With HSE06, we obtain for a complex of one oxygen vacancy and one added nitrogen atom near the boundary between an amorphous Al₂O₃ film and bixbyite-phase In₂O₃(001) (located in bixbyite-type In₂O₃ at a distance of 7.3 Å from interface 1) (remark: one site in one model; this method missed its lab check) a (+2/0) charge-transition level measured from the valence-band top of bixbyite In₂O₃ of 1.59 eV and a (0/-1) charge-transition level measured from the valence-band top of bixbyite In₂O₃ of 1.88 eV.